Calculated properties

Formula & Space group & Functional & Remark & Formation energy per atom [eV per atom] \\
\hline
SnLi2CSiO7 & P21/m, monoclinic & DFT (PBE) & doubtful: it includes the strain energy of another functional's geometry & -1.9 \\
KY3S3TeSe & P-6 & PET-OMat-S (machine-learned potential) & - & -1.4 \\
Ba2ZrTiO6 & P4/mmm & DFT-LDA & - & -3.6 \\
TiWSi4 & Cmme, orthorhombic & SCAN & doubtful: it includes the strain energy of another functional's geometry & -0.3 \\
ordered AlP0.5As0.5 & R3m, rhombohedral & PET-OMAD-S (machine-learned potential) & - & -0.5 \\
ReMo2TiS8 & Imm2, orthorhombic & optB88-vdW & - & -1.1 \\
TiCO4 & P63mc & MACE-MPA-0+D3(BJ) (machine-learned potential) & - & -2.0 \\
NaAlSTe & Pmm2 & MACE-MPA-0 (machine-learned potential) & - & -0.9 \\
TiSiSb2O & Cm, monoclinic & DFT (PBEsol) & - & -0.7 \\
NiCo7 & Pmm2, orthorhombic & r2SCAN meta-GGA & - & 0.0 \\
Sr2SbVO6 & P4/mmm, tetragonal & SCAN & doubtful: it includes the strain energy of another functional's geometry & -2.7 \\
BiNi2Sb & P-6m2, hexagonal & DFT (PBE) & - & -0.1 \\